Simulation summary

gas-phase dissociation CoCl2(py)⁺ → CoCl2 + pyridine⁺, py: pyridine by ωB97M-V//ωB97X-D3(BJ) (remark: not checked against measurements) → fragmentation energy at 0 K 1.51 eV
L12 Zn3Nb by GGA-PBEsol (remark: not checked against measurements) → spin-summed Fermi surface area 20.8 Å⁻², Fermi velocity averaged over the Fermi surface 6.31 ×10⁵ m/s, N(E_F) 0.332 states/(eV atom)
dissociative electron attachment to gas-phase ReS yielding S⁻ and Re by PBE0-D3(BJ)//ωB97X-D3(BJ) (remark: not checked against measurements; a ground state's spin is unsure) → 0 K thermochemical limit for the reaction 2.04 eV
gaseous TaOCl2⁺, singlet, cation of: dichlorooxotantalum by ωB97X-D3(BJ) → zero-point energy 0.161 eV